Calculated properties

Task: estimate the r2SCAN+rVV10 result for BiSbSeTe2 (#12) (C2/m order with 67% unlike pairs) (remark: doubtful: it includes the strain energy of another functional's geometry).
Answer: E − E(C2/m order, 56% unlike pairs) 0.429 meV per atom